Computed values

DFT-r2SCAN run on ordered Hf0.75Ti0.25P (space group P-6m2), P-6m2-ordered, unlike-pair fraction 0% finished: volume = 17 Å³/atom
r2SCAN+D3(BJ)+SOC run on SnRh2Ba (space group P63/mmc) finished: density of states within about 0.2 eV of the Fermi level = 0.635 states/eV per atom, energy relative to the R-3m structure = 3.37 meV/atom
DFT-HSE06 run on Bi2FeY6 (space group P-62m) finished: density of states within about 0.2 eV of the Fermi level = 0.609 states/eV per atom, spin polarisation near the Fermi level = 52.65 %, largest spin moment on one atom = 3.145 μB
PBEsol+D3(BJ) run on CuCNS (space group P63mc), applied [0001]–[11-20] shear of +2.25% finished: mean electron mass = 0.83 m_e